{"compound": "Ge7Si9", "space_group": "P1", "method": "r2SCAN", "mean electron effective mass [electron masses]": 0.35}
{"compound": "tetragonal Ag2HgSnS4", "space_group": "No. 121", "method": "r²SCAN+rVV10", "mean electron effective mass [electron masses]": 0.09}
{"compound": "orthorhombic C9H8OS", "space_group": "No. 19", "method": "r²SCAN+rVV10", "mean electron effective mass [electron masses]": 4.50}
{"compound": "Sr5CaTe6", "space_group": "C2/m", "method": "r²SCAN+rVV10", "mean electron effective mass [electron masses]": 0.36}
{"compound": "Zr2RuPtBi2", "space_group": "I-42d", "method": "r2SCAN", "mean electron effective mass [electron masses]": 0.27}
{"compound": "Li4NiMoO6", "space_group": "C2", "method": "r²SCAN+U", "mean electron effective mass [electron masses]": 2.40}
{"compound": "monoclinic KFePdO4", "space_group": "No. 10", "method": "r²SCAN+U", "mean electron effective mass [electron masses]": 2.20}
{"compound": "anosovite-type Ta3N5", "method": "r2SCAN", "mean electron effective mass [electron masses]": 0.48}
{"compound": "rhombohedral Sr2NAt", "space_group": "No. 166", "method": "r²SCAN+rVV10", "mean electron effective mass [electron masses]": 0.23}
{"compound": "Ba2BeAs2", "space_group": "Ibam", "method": "r²SCAN+rVV10", "mean electron effective mass [electron masses]": 0.37}
{"compound": "rhombohedral Sr6CaZr(BO3)6", "space_group": "No. 148", "method": "r2SCAN", "mean electron effective mass [electron masses]": 12.00}
{"compound": "orthorhombic Cs3InAs2", "space_group": "No. 72", "method": "r²SCAN+rVV10", "mean electron effective mass [electron masses]": 0.22}
{"compound": "monoclinic Pb3Se2Cl2", "space_group": "No. 12", "method": "r²SCAN+rVV10", "mean electron effective mass [electron masses]": 0.29}
{"compound": "K2ZnMnF6", "space_group": "Fm-3m", "method": "r²SCAN+U", "mean electron effective mass [electron masses]": 0.51}
{"compound": "orthorhombic Ba4CaMo3O12", "space_group": "No. 71", "method": "r²SCAN+U", "mean electron effective mass [electron masses]": 1.10}
{"compound": "tetragonal BaY2MnS5", "space_group": "No. 140", "method": "r2SCAN", "mean electron effective mass [electron masses]": 0.57}